Simulation summary

trigonal AlGaBP$_{3}$ (space group P3m1), at 16 gigapascals by rSCAN → V/N 15.5 A^3/atom
tetragonal AlZn$_{2}$YMg (space group I$\bar{4}$m2) by PET-OMat-S (machine-learned potential) → elastic stiffness constant C$_{44}$ 40.61 GPa, Voigt-Reuss-Hill Poisson ratio ν$_{VRH}$ 0.368, v$_{L}$ (polycrystal) 4.436 km/s, v$_{t}$ (polycrystal) 2.029 km/s, θ$_{D}$^el 251.4 K
monoclinic CrIn$_{2}$N$_{3}$ (space group C2/m) by r²SCAN → G$_{VRH}$ 121.4 GPa, Hill-averaged Young's modulus 303.7 GPa, highest Gamma-point phonon wavenumber of the calculated cell 640.2 cm⁻¹, highest spin magnetic moment among all atomic sites 2.764 μB, Voigt-Reuss-Hill Poisson ratio ν$_{VRH}$ 0.251, v$_{L}$ (polycrystal) 6.854 km/s
tetragonal Rb$_{2}$SCl$_{4}$I$_{2}$ (space group I4/mmm) by r²SCAN (remark: doubtful) → electron band mass 0.18 m_0
tetragonal strontium palladium copper germanide SrPdCuGe₂ (space group I4̄m2) by HSE → softest optical mode frequency at q = 0 (negative if unstable) 44.58 cm⁻¹
monoclinic TeSe$_{2}$ (space group C2) by SG4 → computed electronic band gap 0.88 eV
cubic YMg$_{3}$ (space group Pm$\bar{3}$m) by optB88-vdW → V/N 25.1 A^3/atom
monoclinic ordered Ga$_{2}$Te$_{0.5}$S$_{1.5}$Se (space group Cm) by GGA-PBEsol → V/N 26.5 A^3/atom
monoclinic GaIn$_{2}$Ag$_{3}$Te$_{6}$ (space group C2) by GGA-PBEsol → V/N 31.9 A^3/atom
hexagonal Nb$_{4}$GeC$_{2}$Sb (space group P$\bar{6}$m2) by PET-OMAD-S (machine-learned potential) → elastic stiffness constant C$_{44}$ 116.0 GPa, Voigt-Reuss-Hill Poisson ratio ν$_{VRH}$ 0.292, v$_{L}$ (polycrystal) 5.911 km/s, v$_{t}$ (polycrystal) 3.205 km/s, θ$_{D}$^el 433.5 K
monoclinic ordered In$_{0.25}$Ga$_{0.75}$Sb$_{0.75}$As$_{0.25}$ (space group Pm) by r²SCAN → E$_{form}$ -0.26 eV per atom
rhombohedral Al$_{3}$ScZn$_{2}$O$_{8}$ (space group R$\bar{3}$m), using the Zn$_{2}$ScGa$_{3}$O$_{8}$ cell parameters by HSE → softest optical mode frequency at q = 0 (negative if unstable) 153.9 cm⁻¹